DFT results

crystal & system & method & remark & vertical level above valence band of Si0.5Ge0.5 (charge -1 to 0) [eV] & relaxation energy after the vertical transition (charge -1 to 0) [eV] & mass-weighted displacement ΔQ between the charge states (0/-1) [amu^½ Å] \\
\hline
interstitial H near the Si0.5Ge0.5/Si(001) heterointerface, Si0.5Ge0.5 coherent with the Si substrate & interface 1, 1.4 Å deep in Si, 2 bonded Si neighbours when charged +1, 1 when charged -1 & HSE & one site in one model; one charge is only metastable; this method missed its lab check; includes rebonding & -0.22 & 0.18 & 5.7 \\